Computed values

We ran PBEsol on GaPdBa [P-6m2, hexagonal] and found that its volume is 26.0 Å³ per atom.
When scandium monosilicide [Pnma, orthorhombic] is calculated with PBEsol, the energy of formation is -0.90 eV per atom.
We ran r2SCAN+rVV10 on In4AuCo [P4/mmm, tetragonal] and found that its calculated band gap is 0.00 eV.
We ran SOGGA11 on IGZO [R3m, rhombohedral] (biaxially strained by +0.5% in the (10-10) plane) and found that its volume is 12.1 Å³ per atom.
We ran r²SCAN on Nb2MoO8 [P1] (+2.4% biaxial strain in the (001) plane) and found that its calculated smallest direct gap is 3.040 eV.
When GaAl5 [Cmmm, orthorhombic] is calculated with MACE-MPA-0 (machine-learned potential), the volume is 16.6 Å³ per atom.
We ran PBEsol on Hf5Te [C2/m] and found that its lowest optical phonon at the zone centre (negative if imaginary) is 62.73 cm⁻¹.
We ran PBEsol on CuCsS [P63/mmc, hexagonal] (remark: doubtful: the gap is so narrow that the bands may be inverted) and found that its hole mass (harmonic mean over directions) is 0.279 m_e.